Calculated properties

monoclinic ZrO2 (P21/c), H on O's site, threefold O site, charge +1, no free-carrier scattering, 1e20 defects/cm³, averaged over directions
functional: r2SCAN + T-matrix and Boltzmann transport
remark: this method missed its lab check on dopants that give free carriers; the defect's scattering is probably a little low; the host's anharmonic force constants fit less well than usual
phonon thermal conductivity at room temperature with defect-induced force-constant changes but no mass difference: 10.1 W m⁻¹ K⁻¹

V_O–N complex near the a-SiO2/a-InGaZnO4 interface, 2.2 Å into the amorphous InGaZnO4 from interface 1
functional: HSE
remark: one site in one model; a lower structure may be missing; a nearby site is lower; a lower state of another sort isn't counted; includes a wider rearrangement of the stack; an unsure charge correction; not checked against measurements
ΔE of the passivation reaction with N2 molecules as reference, EF = midgap of a-InGaZnO4 (ΔE < 0 exothermic): 1.84 eV
ΔE of the reaction defect + NH3 → passivated defect + 3/2 H2 at EF = midgap of amorphous InGaZnO4 (ΔE < 0 exothermic): 2.95 eV

non-crystalline InGaZnO4 formed by cooling at 270 kelvin per picosecond, Zn atom (neighbours O at 1.90, 1.97 and 2.10 Å; H at 1.62 Å; nearest metal Zn at 2.83 Å; 1.62 Å from the defect) at an O vacancy holding two H (charge 0; as two H on metals; the missing O was bonded to 3 Zn; nearest metals Zn at 1.6 Å, Zn at 2.1 Å, Zn at 2.3 Å, Zn at 3.1 Å and In at 3.7 Å)
functional: LAK on r2SCAN geometries
remark: such values missed their lab check; a learned potential made the glass
zinc-67 quadrupolar coupling C_Q: 20.1 MHz
quadrupolar asymmetry: 0.24

Cr-substituted polar orthorhombic HfO2 with Cr on 6.25% of cation sites and 1.56% of the O sites vacant to compensate it, stress-free, one quasi-random Hf30Cr2O63 cell
functional: r²SCAN
remark: not checked against measurements
a: 5.240 Å
lattice parameter b: 5.023 Å
c-axis length: 5.044 Å

α-Al2O3 (R-3c), vacancy of O, charge 0, atom: Al with 5 O at 1.87 to 2.05 Å, 1.8 Å from the defect
functional: HSE06 ΔSCF on r2SCAN geometries
remark: such values missed their lab check, which had only other elements
Al 2p core-level shift relative to the perfect crystal: -0.48 eV

O2 adsorbed on Ru(10-15) with an O precoverage of 8.9 nm⁻², 1.35 nm² cell
functional: rev-vdW-DF2
remark: this method missed its lab check on clean surfaces; the layer rearranges into a higher form than its reference, and a lower one may exist; an adsorbed state may be short-lived; it may split as it lands; the search may have missed a lower arrangement of the layer
E_ads − E_ads(clean surface), positive if weaker: 1.12 eV

amorphous SiO2 with 4.1 OH per nm², C atom (in a molecule with no bond to the surface; bonded to 3 H and C; one of 3 alike) of intact adsorbed dicobalt hexacarbonyl tert-butylacetylene, coverage 0.69 per nm²
functional: PBEsol ΔSCF on r2SCAN+rVV10 geometries
remark: not checked against measurements; one small patch, and a learned potential made the glass; the surface is metastable, as it has a lower form
core-level C 1s binding-energy shift (relative to C bonded to 3 H and C in gaseous CCTBA): -1.25 eV

gaseous ReO3(OH), name: hydroxotrioxorhenium
functional: CCSD(T)//ωB97X-D3(BJ)
remark: not checked against measurements
vertical ionisation energy (VIE): 12.09 eV
ionization energy (adiabatic): 11.69 eV
vertical electron affinity (VEA): 0.64 eV
electron affinity E(optimized neutral) − E(optimized anion): 1.55 eV
negative-ion vertical detachment energy: 2.23 eV